Within rev-vdW-DF2, the reaction Zr(CH3)2Cp2* → Zr(cyclo[CCHCHCHCH])(CH3)2(Cp)* + H* on Si-terminated ZrSi2(021) (axes c < a < b) (remark: this method puts whole depositions too far uphill) is found to have a reaction energy (each species adsorbed separately) of -0.73 eV. Within r2SCAN+rVV10 on rescaled r2SCAN geometries, S trapped at a vacancy of C in titanium monocarbide (Fm-3m, No. 225) (sulfur with 6 Ti in its first coordination shell) (remark: not checked against measurements; the lowest interstitial has a host atom off its site, which may take a high barrier to reach; in the undisturbed crystal it would dissolve less, bind to vacancies much more strongly and perhaps move faster) is found to have a binding energy of interstitial S to the vacancy (positive if they attract, without zero-point energy) of 4.33 eV and a binding energy of interstitial S to the vacancy (positive if they attract, with zero-point energy from r2SCAN) of 4.33 eV. [La(C2H4NO2)2(H2O)5]⁺ in aqueous solution (capped square antiprismatic, singlet, ligand bound by 2 amine N and 2 carboxyl O; ligand, in any protonation state: glycinate) was studied in B3LYP-D4/C-PCM with no outer waters, where its highest harmonic wavenumber equals 3843 cm-1. gaseous Sb(SiMe3) (name: (trimethylsilyl)antimony) was studied in binary-encounter-Bethe (BEB) theory on Hartree-Fock orbitals with an ωB97M-V threshold (remark: not checked against measurements), where its total electron-impact ionization cross section at 8 eV equals 0.0490 Å², its total electron-impact ionization cross section at 10 eV equals 1.17 Å² and its total electron-impact ionization cross section at 12 eV equals 2.42 Å².